Computed values

Task: estimate the r2SCAN meta-GGA result for AlBGeO5 (Pnnm, orthorhombic).
Answer: heat of formation -2.5 eV per atom

Task: estimate the r2SCAN meta-GGA result for Ge5Si (Pbam, orthorhombic).
Answer: heat of formation 0.0 eV per atom

Q: What does r2SCAN+U give for HfO8SrV2 (P21/c, monoclinic)?
A: The heat of formation is -3.0 eV per atom.

Task: estimate the r2SCAN+U result for Bi2CoMnO6 (C2/c).
Answer: heat of formation -1.5 eV per atom

Q: What does r2SCAN meta-GGA give for GeSiY (Cmcm, orthorhombic)?
A: The heat of formation is -0.6 eV per atom.

Q: What does r2SCAN meta-GGA give for Sc2Te2Zr (I4/mmm, tetragonal)?
A: The heat of formation is -0.9 eV per atom.

Task: estimate the rev-vdW-DF2 result for B2BeCN4 (P1, triclinic).
Answer: heat of formation -0.9 eV per atom

Task: estimate the r2SCAN meta-GGA result for AsBi4O4Te (Cmmm, orthorhombic).
Answer: heat of formation -0.8 eV per atom

Q: What does r2SCAN meta-GGA give for Na4OPd2 (P4/nmm, tetragonal)?
A: The heat of formation is -0.6 eV per atom.

Q: What does r2SCAN meta-GGA give for Ga9ON7 (P3m1)?
A: The heat of formation is -0.6 eV per atom.

Q: What does r2SCAN meta-GGA give for MgAl2Ti3O10 (Amm2)?
A: The heat of formation is -3.3 eV per atom.

Q: What does r2SCAN+rVV10 give for Ag4CuI5 (I-4)?
A: The heat of formation is -0.2 eV per atom.

Q: What does r2SCAN meta-GGA give for NbOsSb (F-43m, cubic)?
A: The heat of formation is -0.4 eV per atom.

Q: What does DFT (PBEsol) give for CNTa3 (R3m, rhombohedral)?
A: The heat of formation is -0.8 eV per atom.

Task: estimate the r2SCAN meta-GGA result for Gd2MgBe2Si2O10 (P21/c).
Answer: heat of formation -3.3 eV per atom

Task: estimate the r2SCAN meta-GGA result for Nb8Zr (P-31m, trigonal).
Answer: heat of formation 0.0 eV per atom

Q: What does r2SCAN meta-GGA give for Ta3BC2 (Cmcm)?
A: The heat of formation is -0.8 eV per atom.

Q: What does r2SCANh give for CdZnSb3As (P41)?
A: The heat of formation is -0.1 eV per atom.

Q: What does r2SCAN+U give for monoclinic HoNiO3?
A: The heat of formation is -2.6 eV per atom.

Task: estimate the r2SCAN meta-GGA result for Ni3PtZn4 (Pmmm, orthorhombic).
Answer: heat of formation -0.3 eV per atom

Task: estimate the r2SCAN+rVV10 result for GaMgSbSe (Pmn21, orthorhombic).
Answer: heat of formation -0.7 eV per atom

Task: estimate the DFT (PBEsol) result for Cl2Y (P63/mmc, hexagonal).
Answer: heat of formation -2.1 eV per atom

Q: What does HSE06 hybrid DFT give for MgGe2O5 (Pmma)?
A: The heat of formation is -2.0 eV per atom.

Task: estimate the DFT (PBEsol) result for AgAlZn2 (R-3m, rhombohedral).
Answer: heat of formation 0.0 eV per atom